{"formula": "CaPdZn", "sg": "Pnma", "xc": "DFT (r2SCAN)", "density [g/cm³]": 5.88, "energy above competing phases [meV/atom]": -16, "cohesive energy [eV/atom]": 3.20, "states at Fermi level [per eV per atom]": 0.35}